{"formula": "(310) cubic cesium germanium bromide surface", "case": "outermost layer half a layer of CsGeBr, subsurface 2 Br", "xc": "r²SCAN+rVV10", "calculated surface bandgap Eg [eV]": 0.55}
{"formula": "AgRhF6", "sg": "P-1", "case": "(010) surface, ending in F over 2 F", "xc": "r2SCAN", "surface energy [J/m²]": 0.17}
{"formula": "tetragonal barium gadolinium niobate (Ba2GdNbO6)", "sg": "I4/m", "case": "(110) face, outermost layer O, subsurface 2 Ba, from the bulk band edges", "xc": "HSE06", "VBM depth below vacuum [eV]": 4.85}
{"formula": "gallium arsenide (GaAs)", "case": "Ge_i diffusion, zinc-blende, q = 0", "xc": "r2SCAN", "3D migration barrier [eV]": 0.77}
{"formula": "In0.5Ga0.5Se", "sg": "R3m", "case": "random alloy", "xc": "r²SCAN+rVV10", "enthalpy of formation [eV atom⁻¹]": -0.65}
{"formula": "Sr3P6O6N8", "sg": "P-3", "case": "N vacancy, site 6g at 0.03 0.33 0.39", "xc": "r²SCAN with HSE06 band edges", "remark": "further charges may be stable", "0–0 transition energy for electron capture starting from charge state 0 [eV]": 3.02, "relaxation energy for electron capture in charge state 0 [eV]": 1.41, "mean phonon energy of the q → q − 1 electron-capture transition with q = 0 [meV]": 73, "lower bound on the Huang–Rhys factor S for electron capture in charge state 0": 19.4, "classical barrier for nonradiative electron capture in the 0 charge state [eV]": 0.46, "luminescence band maximum for radiative capture of an electron by the defect with charge 0 [eV]": 1.61}
{"formula": "monoclinic Al7BN8", "sg": "Cm", "case": "interstitial C", "xc": "HSE06", "free-to-bound emission linewidth at 300 K (electron capture in charge state +1) [eV]": 0.88}
{"formula": "C16H12Ag2N8", "sg": "P-1", "case": "neutral H vacancy, site 2i at 0.2 0.92 0.56, H-rich", "xc": "r²SCAN+rVV10", "E_f [eV]": 1.66}
{"formula": "rhombohedral La6WO12", "sg": "R-3", "case": "substitutional N on the O site, Wyckoff site 18f, x = 0.04, y = 0.86, z = 0.89", "xc": "r²SCAN with HSE06 band edges", "0–0 transition energy for electron capture starting from charge state 0 [eV]": 3.32, "relaxation energy for electron capture in charge state 0 [eV]": 1.52, "mean phonon energy of the q → q − 1 electron-capture transition with q = 0 [meV]": 47, "lower bound on the Huang–Rhys factor S for electron capture in charge state 0": 32.5, "classical barrier for nonradiative electron capture in the 0 charge state [eV]": 0.53, "luminescence band maximum for radiative capture of an electron by the defect with charge 0 [eV]": 1.80}
{"formula": "sinnerite (Cu6As4S9)", "case": "interstitial H, at the chemical potential limit most favorable to the defect", "xc": "r²SCAN with HSE06 band edges", "formation energy with the Fermi level at midgap [eV]": 1.34}
{"formula": "(110) monoclinic DyMoO4Cl surface", "sg": "C2/m", "case": "outermost layer Cl, subsurface O", "xc": "r2SCAN", "remark": "4f levels left out", "occupied surface-state level above the bulk VBM [eV]": 0.25, "isotropic surface stress f (tensile positive) [N/m]": 0.2}
{"formula": "(01-15) delafossite CuRhO2 surface", "case": "outermost layer half a layer of Cu, subsurface RhO2", "xc": "r2SCAN", "perpendicular relaxation of the outermost copper atoms away from the slab's central plane [angstrom]": -0.73}